formula	symmetry	system	functional	remark	binding energy Eb of the defect pair (negative for attraction) [eV]
CdZn5Mg2Se8	I-4m2	well-separated dopants	r2SCAN+D4	-	-0.033
In4Sr2O7N	P1	near configuration	rev-vdW-DF2	doubtful: it includes the strain energy of another functional's geometry	-0.132